Simulation summary

Formula; Symmetry; Theory; Mean distance between the calcium site and the 5 closest atoms [Å]
Ca2IrInO6 (calcium iridium indium oxide); No. 12; PBEsol; 2.356